MoSb<sub>2</sub>O<sub>6</sub> (space group Aea2) was studied in r2SCAN, at 0 K, by one route, where its spontaneous polarisation equals 63.0 μC/cm².
Within PBEsol, at 0 K, by one route, Rb4La2BiSbF16 (space group P1) is found to have a spontaneous polarisation of 21.0 μC/cm².
RbGeF<sub>3</sub> (space group Pna2<sub>1</sub>) was studied in r2SCAN, at 0 K, by one route, where its spontaneous polarisation equals 28.5 μC/cm².
Within r2SCAN, at 0 K, by one route, InGaO<sub>3</sub> (space group R3c) is found to have a spontaneous polarisation of 87.7 μC/cm².